PBE+D3(BJ) run on MoVS2Se2 in P3m1, -1.2% biaxial strain in the (0001) plane finished: strain normal to the (0001) plane = 0.527 %
rev-vdW-DF2 run on ScGe2SbTe5 in P3m1, +1% biaxial strain in the (0001) plane finished: strain normal to the (0001) plane = -0.786 %
PBEsol run on SrCd2As2 in P-3m1, -2.4% biaxial strain parallel to (0001) finished: strain normal to the (0001) plane = 1.733 %
PBE+D3(BJ) run on TiS2 in P-3m1, +3% biaxial strain parallel to (0001) finished: strain normal to the (0001) plane = -1.136 %
PBEsol run on NiRu in R-3m, +2.4% biaxial strain in the (0001) plane finished: strain normal to the (0001) plane = -1.344 %
PBEsol run on GaAlN2 in P3m1, -3% biaxial strain parallel to (0001) finished: strain normal to the (0001) plane = 1.510 %
PBEsol run on Ge3Si3N8 in P-6, +3% biaxial strain parallel to (0001) finished: strain normal to the (0001) plane = -1.099 %
LDA run on Sn3Si5 in R3m, +2.4% biaxial strain parallel to (0001) finished: strain normal to the (0001) plane = -1.091 %
PBEsol run on Co7NiSi8 in R3, +1.5% biaxial strain parallel to (0001) finished: strain normal to the (0001) plane = -1.070 %
PBE run on HfTi2V2N5 in R3m, -0.8% biaxial strain parallel to (0001) finished: strain normal to the (0001) plane = 0.674 %
r²SCAN run on beta-NaS, +2% biaxial strain parallel to (0001) finished: strain normal to the (0001) plane = -0.833 %
PBE+D3(BJ) run on WMo2ReS8 in P-6m2, +1.2% biaxial strain parallel to (0001) finished: strain normal to the (0001) plane = -0.527 %
r²SCAN run on CoNi2Cu2 in R3m, +1.5% biaxial strain parallel to (0001) finished: strain normal to the (0001) plane = -0.909 %
PBE+D3(BJ) run on MgAl2S2Se2 in R-3m, -2.4% biaxial strain parallel to (0001) finished: strain normal to the (0001) plane = 1.183 %
PBE run on Bi2RuFeO6 in R3, -3% biaxial strain parallel to (0001) finished: strain normal to the (0001) plane = 4.855 %
PBEsol run on Au4Ag5Sn3 in P3m1, -2.4% biaxial strain parallel to (0001) finished: strain normal to the (0001) plane = 2.836 %
rev-vdW-DF2 run on Sn5C4Ge in R3m, +0.75% biaxial strain parallel to (0001) finished: strain normal to the (0001) plane = -0.918 %
LDA run on In4GaAlAs6 in P3m1, +0.8% biaxial strain parallel to (0001) finished: strain normal to the (0001) plane = -0.470 %
PBE run on Si2CGe in R3m, +3% biaxial strain parallel to (0001) finished: strain normal to the (0001) plane = -0.987 %
r²SCAN run on Si3CSn2 in P3m1, +3% biaxial strain parallel to (0001) finished: strain normal to the (0001) plane = -1.074 %
PBEsol run on Ga2AlAsSb2 in P3m1, +1% biaxial strain parallel to (0001) finished: strain normal to the (0001) plane = -0.514 %
PBE+D3(BJ) run on Ti2Pt3Se10 in P-3m1, +2.4% biaxial strain parallel to (0001) finished: strain normal to the (0001) plane = -2.505 %
PBEsol run on Ni2AuAlSb2 in R3m, -3.6% biaxial strain parallel to (0001) finished: strain normal to the (0001) plane = 4.802 %
PBEsol run on Co11Pd3 in P3m1, +2.4% biaxial strain parallel to (0001) finished: strain normal to the (0001) plane = -1.545 %